Calculated properties

AMSET without the carriers' screening of phonons (r2SCAN's bands fitted to HSE06's, with spin-orbit coupling) gives orthorhombic ZrSnTe3 (space group Fddd) (temperature: 600, bands: hse06, carriers: holes, doping: 19) a maximum p-type power factor along the best axis at 600 K from AMSET of 20.7 μW/(cm K²), a best-to-worst-axis S²σ ratio at 600 K from AMSET, at the hole concentration that maximises the best-axis S²σ of 2.7 and a figure of merit zT at 600 K and optimal hole doping, using an assumed value of κ_l of 0.67.